DFT (PBEsol) predicts that a LaCo$_{2}$Ga$_{9}$(10-11) slab (space group P6/mmm) (nonmagnetic calculation) has a surface energy of 0.98 J/m².

r2SCAN meta-GGA gives SmNbB$_{4}$ (space group Cmmm) a formation energy of -0.64 eV per atom.

HSE06, with r²SCAN's spin-orbit correction predicts that Sr$_{2}$ZrO$_{4}$ (space group P4$_{2}$/ncm) has a calculated band gap in the photodiode of 4.91 eV.

r2SCAN meta-GGA gives SrGeSe$_{2}$ (space group Pmc2$_{1}$) a shear modulus of 25 GPa and a Young's modulus of 63 GPa.

r2SCAN meta-GGA gives DyMoC$_{2}$ (space group Pnma) a density of 9.05 g/cm³, an energy above competing phases of 21 meV/atom and a states at Fermi level of 0.34 per eV per atom.

r²SCAN+U gives the (010) surface of CuMnVO4 (space group Cmcm) a surface energy of 0.55 J/m².

r2SCAN meta-GGA gives Cu2InGaTe4 (space group I-4) a density of 5.92 g/cm³, an energy above competing phases of 4 meV/atom and a cohesive energy of 3.11 eV/atom.

r²SCAN+rVV10 gives a CuHg$_{2}$BSe$_{4}$(101) slab (space group I-42m) a surface energy of 0.40 J/m².

a photodiode's simulation (drift-diffusion, with HSE06's gap and AMSET on r²SCAN's bands) gives CaBiSe$_{2}$Br (space group C2/m) a photodiode bandwidth of 0.83 GHz, a bandwidth-efficiency product of 0.83 GHz, a saturation current density of 88.6 A/cm² and a quantum efficiency at 355 nm of 100 %.

derived from AMSET without the carriers' screening of phonons (r²SCAN's bands fitted to HSE06's, with spin-orbit coupling), and from the phonons' Boltzmann equation (r²SCAN+rVV10) gives Mg2SeS (space group R-3m) (temperature: 600, bands: hse06, carriers: electrons, doping: 19) a peak figure of merit with electrons at 600 K for the lattice scaled from 300 K of 0.135.

Experiment gives CuGaS2 (I-42d) a linear thermal expansion coefficient of 6.9 10⁻⁶/K (tetragonal, along c). r²SCAN+rVV10, quasi-harmonic to first order gives chalcopyrite copper gallium sulfide (space group I-42d) a thermal expansion along c at 300 K by r2SCAN of 6.4 10⁻⁶/K.

r2SCAN meta-GGA predicts that Ga$_{4}$Al$_{2}$O$_{9}$ (space group C2/m) has a shear modulus of 90 GPa and a Young's modulus of 233 GPa.

HSEsol gives Ga$_{4}$SnSe$_{8}$ (space group R3m) a formation energy of -0.52 eV per atom.

r²SCAN+rVV10 gives Ca$_{2}$HfN$_{2}$ (space group P-3m1) a density of 5.66 g/cm³, an energy above competing phases of 85 meV/atom, a cohesive energy of 5.57 eV/atom and a states at Fermi level of 0.34 per eV per atom.

r2SCAN meta-GGA gives a Sc$_{2}$SbTe(10-12) slab (space group P6$_{3}$/mmc) a surface energy of 0.83 J/m².

r2SCAN meta-GGA predicts that Hf$_{3}$ZnN (space group Cmcm) (element: Hf) has a mean screening shift of Hf 4f7/2 of 0.12 eV.